According to PBEsol on r2SCAN geometries, a PKA on the Al sublattice of Al2O3 (α-Al2O3 structure type, 6 coordinating O atoms, supercell of 190 atoms at 0 K, launched along [0.05 0.95 -1 -0.04] with 17.2 eV of kinetic energy, 38° from the vector to a coordinating atom, O atom 4.3 Å ahead lying 0.8 Å off the recoil line, individual trajectory) (remark: not checked against measurements) has an energy stored in the relaxed damage of 5.91 eV.

At the RPBE on r2SCAN geometries level, a PKA on the O sublattice of HfO2 (monoclinic baddeleyite structure, axes a < b < c, β = 99°, bonded to 3 Hf, 192-atom cell at 0 K, kicked along [-1 -0.35 0.36], 68° from pointing at a bonded neighbour, on a line that passes 0.8 Å from the Hf atom 3.5 Å ahead, one trajectory after a recoil of 35.7 eV) (remark: not checked against measurements) shows an energy stored in the relaxed damage of 4.93 eV.

According to r2SCAN molecular dynamics, a PKA on the N sublattice of Si3N4 (β-Si3N4 structure, on a threefold axis, bonded to 3 Si, 182-atom cell at 0 K, kicked along [-0.73 0.22 0.51 1], 40° from pointing at a bonded neighbour, on a line that passes 0.4 Å from the Si atom 4.3 Å ahead) (remark: not checked against measurements) has an energy stored in the relaxed damage (after a recoil of 15.7 eV) of 6.24 eV, an energy stored in the relaxed damage (after a recoil of 17.2 eV) of 6.24 eV, an energy stored in the relaxed damage (after a recoil of 20.6 eV) of 6.24 eV, an energy stored in the relaxed damage (after a recoil of 24.8 eV) of 6.24 eV, an energy stored in the relaxed damage (after a recoil of 32.6 eV) of 8.39 eV and an energy stored in the relaxed damage (after a recoil of 35.7 eV) of 10.55 eV.